{"formula": "Sr2SiN2Cl2", "sg": "C2/m, No. 12", "xc": "r2SCAN+rVV10", "volume [Å³/atom]": 22.4}
{"formula": "ordered Ge0.5Si4.5C", "sg": "Cm, No. 8", "case": "(010) biaxial strain, ε = -1.5%", "xc": "r2SCAN meta-GGA", "calculated energy band gap [eV]": 0.00}